Simulation summary

| formula | space group | method | volume [Å³ per atom] |
|---|---|---|---|
| Ca3N2 | C2/m | HSE | 17 |
| MnFe5Al3 intermetallic | Fmm2, no. 42 | PET-OMat-S (machine-learned potential) | 11 |
| Pt2PdB (platinum palladium boride) | Imma, no. 74 | HSE | 14 |
| HfNiSi2 (hafnium nickel silicide) | Pmn2_1, no. 31 | HSE | 14 |
| CsRbHfCl4Br2 | I-4m2 | r2SCAN-L | 31 |
| Ta2Mo3N5 (tantalum molybdenum nitride) | P-6m2, no. 187 | GGA-PBEsol | 10 |
| BaMnSO | P2_1/m, no. 11 | HSE | 20 |
| MgSnSe2 (magnesium tin selenide) | P-3m1, no. 164 | PET-OMAD-S (machine-learned potential) | 24 |